DFT results

Q: What does LDA give for Ta2ZnS4 [P-3m1]?
A: The calculated band gap is 0.00 eV.

Q: What does PET-OMat-S (machine-learned potential) give for InBP2 [R3m, #160]?
A: The volume per atom is 18.3 Å³/atom.

Q: What does SevenNet-0 (machine-learned potential) give for a neutral C vacancy in Al2CO [P-6m2] (32-atom cell, from the pure elements)?
A: The formation energy E_f is 2.96 eV.

Q: What does RPBE+D3 give for the (10-10) surface of wurtzite InP [P63mc] (14.2 Å film)?
A: The electron affinity is 3.86 eV.
When InP (F-43m) is measured, the electron affinity is 4.4 eV (300 K).

Q: What does r²SCAN give for Bi at a substitutional site in silicon (1 in 54)?
A: The a-axis length is 5.462 Å, the ⟨dNN⟩ (dopant site, 4-fold coordination) is 2.616 Å and the volumetric strain based on volume per atom is 1.256 %.

Q: What does PBE+D3 give for neutral antisite As on the In sublattice in indium arsenide (32-atom cell, As-rich)?
A: The formation energy E_f is 1.00 eV.

Task: estimate the r²SCAN result for Y substituting for Ba (site 2 of 2) in Ba3P4 [Cc] (1 in 12).
Answer: ΔE_sub 0.62 eV

Task: estimate the optB86b-vdW result for a (110) slab of tantalum carbide (about 8 Å thick, with Nb for the outermost Ta).
Answer: E_vac − EF 4.02 eV

Task: estimate the PBEsol result for the vacancy-ordered double perovskite cesium platinum iodide (111) surface (13.0 Å film).
Answer: electron affinity 4.77 eV

Task: estimate the r²SCAN result for the (11-20) surface of Hg2SSe [P3m1] (8.5 Å film).
Answer: average nearest-neighbor distance 2.511 Å, geometric slab thickness excluding atomic radii 7.088 Å and shortest nearest-neighbor distance 2.447 Å

Q: What does PBE0@PBE give for a two-dimensional crystal of MoSTe [Cm, #8] (2 layers)?
A: The calculated smallest direct gap is 2.137 eV.

Task: estimate the PET-MAD-S 1.6 (machine-learned potential) result for Ge4SSe3 [Pmc2_1, #26] (remark: doubtful: it includes the strain energy of another functional's geometry).
Answer: E_form -0.19 eV atom⁻¹

Task: estimate the PBE result for the Ti3CN2 (001) surface [Immm, #71] (13.5 Å film).
Answer: DOS near EF (about ±0.2 eV) 0.382 states/eV per atom

Task: estimate the PET-MAD-S 1.6 (machine-learned potential) result for theta-tantalum nitride [P-6m2, #187].
Answer: E_form -1.34 eV atom⁻¹
When TaN (hexagonal) is measured, the formation enthalpy is -251 kJ/mol (298 K).

Task: estimate the TPSS result for a neutral Rh vacancy in Rh-Cu-Al compound RhCuAl4 [I422, #97] (24-atom cell, from the pure elements) (remark: doubtful: it includes the strain energy of another functional's geometry).
Answer: formation energy E_f 2.91 eV

Q: What does PBE give for SnZrGeSiO8 [P-1, #2]?
A: The CBM effective mass is 0.29 m0.